DFT results

1. IrPTe [Pbca, orthorhombic]: HSE06 average volume per atom 18.6 Å3/atom
2. Ca2As2O7 [Imma, orthorhombic]: HSE06 average volume per atom 10.8 Å3/atom
3. scandium aluminum silicide (ScAlSi) [Cmcm, orthorhombic]: r2SCAN average volume per atom 17.2 Å3/atom
4. MgZnSc3SbS8 [P2_1/m, monoclinic]: HSE06 average volume per atom 21.9 Å3/atom
5. scandium rhodium selenide (ScRhSe) [F-43m, cubic]: r2SCAN average volume per atom 18.4 Å3/atom
6. Sc2PdB3C3Bi [P-6]: r2SCAN average volume per atom 14.0 Å3/atom
7. Ta-Mo-Re compound Ta3Mo4Re [P4/mmm, tetragonal]: r2SCAN average volume per atom 16.3 Å3/atom
8. BaSrSbI [R3m, rhombohedral]: r2SCAN average volume per atom 43.3 Å3/atom
9. copper nickel oxide (CuNi3O4) [C2/m, monoclinic]: r2SCAN+U+rVV10 average volume per atom 9.2 Å3/atom
10. Ca3Al2TiSn2O12 [I4_1/acd, tetragonal]: r2SCAN average volume per atom 12.2 Å3/atom
11. Mo-Fe-Al compound MoFe5Al2 [R-3m, rhombohedral]: revTPSS average volume per atom 11.6 Å3/atom
12. Na3LiMg4Al2(PO4)6 [C2, monoclinic]: r2SCAN average volume per atom 9.8 Å3/atom
13. strontium lanthanum bismuth telluride (SrLaBiTe) [P4/mmm, tetragonal]: r2SCANh average volume per atom 37.1 Å3/atom
14. Ni2PdO4 [Cmmm]: r2SCAN+U average volume per atom 10.7 Å3/atom
15. lanthanum tantalum tungsten oxide (La4Ta4W5O27) [P-3c1, trigonal]: r2SCAN average volume per atom 13.5 Å3/atom
16. SrTa3O8 [Cmmm]: r2SCAN average volume per atom 12.8 Å3/atom
17. sodium tantalum niobium oxide (Na2TaNbO4) [Pmma, orthorhombic]: r2SCAN average volume per atom 10.8 Å3/atom
18. thallium bismuth gold telluride (TlBi2AuTe4) [R-3m, rhombohedral]: r2SCAN+rVV10 average volume per atom 31.3 Å3/atom
19. tungsten iridium germanide (WIrGe3) [P-4c2, tetragonal]: r2SCAN+rVV10 average volume per atom 16.2 Å3/atom
20. MgSi11C11 [P3m1, trigonal]: PBEsol average volume per atom 10.5 Å3/atom
21. BeSiSe3 [Cmc2_1, orthorhombic], without spin polarization: r2SCAN+rVV10 average volume per atom 22.0 Å3/atom
22. strontium lanthanum oxide (SrLa4O6) [C2/m, monoclinic]: r2SCAN average volume per atom 18.4 Å3/atom
23. Bi4GeSe7 [P-3m1, trigonal]: rev-vdW-DF2 average volume per atom 28.0 Å3/atom
24. AlCrP2O2N4 [P-1]: r2SCAN average volume per atom 9.1 Å3/atom